DFT results

C₁₀H₄Cl₅NO₂S [P-1], uniaxially strained by -1% along [001] / HSE06+D3(BJ) / average electron effective mass: 4.42 m₀
Al₄CO₄ [Cmc2₁], +6.75% [010]/[100] shear strain / WC / average electron effective mass: 0.38 m₀
BaSrZr2O6 [Amm2], -1% biaxial strain in the (100) plane / mBJ (remark: doubtful: the result may have an error that comes from the set-up or the analysis) / average electron effective mass: 0.60 m₀
GeSi₁₃ [Cm] / LDA (remark: doubtful) / average electron effective mass: 0.25 m₀